Q: What does HSE give for rhombohedral Ge<sub>3</sub>AsO<sub>4</sub>F<sub>3</sub> (R3) (remark: doubtful: it includes the strain energy of another functional's geometry)?
A: The energy of formation is -1.6 eV/atom.

Q: What does r²SCAN give for trigonal Pt<sub>2</sub>NiCoAl<sub>6</sub> (P3m1)?
A: The energy of formation is -0.8 eV/atom.

Task: estimate the GGA-PBEsol result for monoclinic VNi<sub>2</sub>Si (P2<sub>1</sub>/m).
Answer: energy of formation -0.5 eV/atom

Q: What does r²SCAN give for rhombohedral Na<sub>3</sub>Ag<sub>3</sub>Sb<sub>2</sub> (R-3m)?
A: The energy of formation is -0.3 eV/atom.

Q: What does r2SCAN+rVV10 give for tetragonal Hf<sub>4</sub>Ru<sub>3</sub>Zn (P4/mmm)?
A: The energy of formation is -0.7 eV/atom.

Q: What does mBEEF give for trigonal Ti<sub>3</sub>S<sub>2</sub>Se<sub>4</sub> (P3m1) (remark: doubtful: it includes the strain energy of another functional's geometry)?
A: The energy of formation is -1.2 eV/atom.

Task: estimate the GGA-PBEsol result for monoclinic ordered Hg<sub>0.5</sub>Mg<sub>0.5</sub>S<sub>0.75</sub>Te<sub>0.25</sub> (Cm).
Answer: energy of formation -0.7 eV/atom

Task: estimate the GGA-PBEsol result for hexagonal Zn<sub>4</sub>InAlO<sub>7</sub> (P6<sub>3</sub>/mmc).
Answer: energy of formation -1.8 eV/atom

Task: estimate the GGA-PBEsol result for SnPtNi6 (P4/mmm).
Answer: energy of formation -0.1 eV/atom

Q: What does optB88-vdW give for TaMo2W3Al2 (C2)?
A: The energy of formation is -0.1 eV/atom.

Task: estimate the MACE-MPA-0 (machine-learned potential) result for monoclinic ordered AgInS<sub>0.5</sub>Te<sub>1.5</sub> (C2).
Answer: energy of formation -0.3 eV/atom

Task: estimate the GGA-PBEsol result for cubic GeZrO<sub>3</sub> (Pm-3m).
Answer: energy of formation -2.1 eV/atom

Task: estimate the GGA-PBEsol result for Nb2PtAg3 (Pmm2).
Answer: energy of formation 0.0 eV/atom

Q: What does GGA-PBEsol give for Ta2NbW2Si4 (C2/m)?
A: The energy of formation is -0.3 eV/atom.

Task: estimate the MACE-MPA-0 (machine-learned potential) result for tetragonal PuIn<sub>3</sub> (P4/mmm) (remark: not the ground state).
Answer: energy of formation -0.3 eV/atom

Task: estimate the HSE result for tetragonal Zr<sub>2</sub>PtNi<sub>3</sub>Si<sub>4</sub> (P-4m2).
Answer: energy of formation -0.9 eV/atom

Q: What does HSE give for Ti4Ru3 (R-3) (remark: doubtful: it includes the strain energy of another functional's geometry)?
A: The energy of formation is -0.8 eV/atom.

Experimentally, BaTiO3 (P4mm) has a formation enthalpy of -1659.8 kJ/mol, or -3.4405 eV/atom (298 K).
Q: What does SOGGA give for tetragonal BaTiO3 (P4mm)?
A: The energy of formation is -3.2 eV/atom.

Task: estimate the OFR2 result for Ni3Ag (Pm-3m).
Answer: energy of formation 0.2 eV/atom

Task: estimate the GGA-PBEsol result for TiNbPt14 (P-1).
Answer: energy of formation -0.4 eV/atom

Task: estimate the SOGGA result for rhombohedral In<sub>6</sub>AlAs<sub>6</sub>Sb (R3m).
Answer: energy of formation -0.1 eV/atom

Task: estimate the optB88-vdW result for tetragonal BaAuRhP<sub>2</sub> (I-4m2).
Answer: energy of formation -0.6 eV/atom

Q: What does MS-PBEl give for Fe3GaTl2 (P4/mmm) (remark: doubtful: it includes the strain energy of another functional's geometry)?
A: The energy of formation is 0.4 eV/atom.

Task: estimate the SevenNet-l3i5 (machine-learned potential) result for rhombohedral Mo<sub>3</sub>CrN<sub>4</sub> (R-3m).
Answer: energy of formation -0.2 eV/atom